Computed values

Pd3AuInSn (#156); MACE-MPA-0 (machine-learned potential) (remark: without LO-TO splitting); top optical phonon: 156 cm⁻¹
WSO6 (#99); revTPSS; energy of formation: -1.15 eV per atom
GaAl3As3Bi (R3m); LDA; lowest optical phonon at the zone centre (negative if imaginary): 36.42 cm⁻¹
InScPI (#99); LDA (VWN); density of states within about 0.2 eV of the Fermi level: 0.105 states/eV per atom
TiWO5 (Pmn21), +1.5% biaxial strain in the (100) plane, other dimensions held; GGA-PBE; hole mass (harmonic mean over directions): 2.500 m_e; energy relative to the unstrained cell: 4.365 meV/atom; mean in-plane stress, positive in tension: 3.664 GPa
Pd4BC (#97); PET-OMat-S (machine-learned potential); energy of formation: 0.38 eV per atom
HgGeTe2, atomically thin sheet, ε_biax = +1.2% in plane; HSE06 (remark: doubtful); ionization potential: 5.30 eV
ZrSi3O8 (#42), (100)-plane biaxial strain: +1.5%; CHGNet 0.3.0 (machine-learned potential); energy relative to the unstrained cell: 3.571 meV/atom; mean in-plane stress, positive in tension: 1.827 GPa
ScCu2InO4 (#10), (001)-plane biaxial strain: -0.5%; GGA-PBE; lattice constant a: 5.718 Å; lattice constant b: 3.286 Å; lattice constant c: 6.099 Å; density: 5.340 g/cm³; mean distance to the nearest neighbour: 1.929 Å; shortest distance from In to its first shell of neighbours: 2.193 Å
La2TaNbO8 (#3), under uniaxial strain of +0.5% in the [001] direction; MACE-MPA-0+D3(BJ) (machine-learned potential); energy relative to the unstrained cell: 0.157 meV/atom; uniaxial stress, positive in tension: 0.757 GPa
LiAgP2S6 (#5), (010)-plane biaxial strain: -0.5%; PW91 (remark: doubtful); hole mass (harmonic mean over directions): 0.987 m_e
TaFeGe (#189); GGA-PBEsol; net moment: 0.02 μB per atom